Calculated properties

Compound	Symmetry	Method	Result
W₂Cr₇Os₃C₈	P-6m2, #187	DFT-r2SCAN	D_calc 11.93 g/cc; energy above the convex hull of competing phases 121 meV atom⁻¹; atomization energy per atom 6.20 eV per atom; DOS at the Fermi level 0.37 per eV per atom
AlOF	Cmcm, #63	HSE06+D3	E_form -3.4 eV per atom